Simulation summary

Crystal	Symmetry	measured	Method	Remark	Result
H1 O10 P3 Pr1 Rb1	P-1, #2	-	hybrid DFT (HSE06)	4f levels left out	calculated least direct gap 7.41 eV
Mg3 O6 Te1	P2<sub>1</sub>/c, #14	-	hybrid DFT (HSE06)	-	calculated least direct gap 5.25 eV; calculated band gap with spin-orbit coupling 5.13 eV; calculated least direct gap with spin-orbit coupling 5.26 eV
BaY2Si2S8	Cc	-	hybrid DFT (HSE06)	-	calculated least direct gap 3.84 eV; calculated band gap with spin-orbit coupling 3.83 eV
Bi2 Cu1 Pa1 S6	R3, #146	-	hybrid DFT (HSE06)	-	calculated least direct gap 2.35 eV; calculated band gap with spin-orbit coupling 1.41 eV; calculated least direct gap with spin-orbit coupling 1.52 eV
CH8N3O4PS	C2/c	-	hybrid DFT (HSE06)	-	calculated least direct gap 4.90 eV; calculated band gap with spin-orbit coupling 4.90 eV
modified spinel Zn<sub>2</sub>SiO<sub>4</sub>	-	Zn2SiO4 (willemite, R-3): band gap 5.4 eV	hybrid DFT (HSE06)	-	calculated least direct gap 4.39 eV; calculated band gap with spin-orbit coupling 4.22 eV
Ge1 In1 Na1 S4	Cmcm, #63	-	hybrid DFT (HSE06)	-	calculated least direct gap 2.64 eV; calculated band gap with spin-orbit coupling 2.54 eV
Br6 Cs1 Mg1 Ti1	C2, #5	-	hybrid DFT (HSE06)	-	calculated least direct gap 2.66 eV
C<sub>7</sub>H<sub>7</sub>ClCuNO<sub>2</sub>	P2<sub>1</sub>/c, #14	-	hybrid DFT (HSE06)	-	calculated least direct gap 2.58 eV; calculated band gap with spin-orbit coupling 2.55 eV
B2 K2 O6 Pb1	R-3m, #166	-	DFT (r2SCAN)	-	calculated least direct gap 0.93 eV; calculated band gap with spin-orbit coupling 0.96 eV
H8 Ir1 La1 Na2	P-3m1, #164	-	DFT (r2SCAN)	-	calculated least direct gap 2.64 eV; calculated band gap with spin-orbit coupling 2.47 eV
Ba3CeRu2O9	P63/mmc	-	hybrid DFT (HSE06)	-	calculated least direct gap 1.58 eV